{"formula": "In5GaSb6", "sg": "C222, orthorhombic", "xc": "GGA-PBEsol", "lowest optical phonon at the zone centre (negative if imaginary) [cm⁻¹]": 37.01, "mean lattice thermal conductivity at 300 K [W/(m K)]": 8.921, "mean lattice thermal conductivity at 300 K with a single isotope of each element [W/(m K)]": 8.954}